First-principles data

Q: What does HSE06 on r2SCAN geometries give for an O atom (bonded to 1 Ga and 2 Zn; 3.42 Å from the defect) at interstitial H (charge -1; as a hydroxyl; nearest metals Ga at 2.2 Å, Zn at 2.4 Å, Ga at 2.4 Å, In at 2.9 Å and Ga at 3.0 Å) in amorphous InGaZnO4 (remark: such values missed their lab check; a learned potential made the glass; metals trap two of the electrons, and in HSE06 such forms are almost never as stable as charge +1; includes a lasting rearrangement of the glass)?
A: The electric quadrupole coupling constant C_Q of the O-17 nucleus is 5.54 MHz.